Cs2ZnSeSO6 (R-3m, No. 166), +1% biaxial strain in the (0001) plane, other dimensions held
functional: PBEsol
strain energy: 1.317 meV atom⁻¹
mean in-plane normal stress in the tension-positive convention: 1.547 GPa